[DFT (PBEsol)] Ge8SSe6Te in P1, #1, As on the Se site (AsSe) (site 3 of 6), 1 out of 12: unit-cell edge length a = 3.891 Å, b = 7.037 Å, c = 13.51 Å, mean distance between the dopant and its 6 nearest neighbours = 2.706 Å, change in average atomic volume = -1.097 %
[r2SCAN+D3(BJ)] Y2O2BrI in P4mm, #99, Te on the Br site (TeBr), 1 out of 4: total spin magnetic moment of the cell = 1 μ_B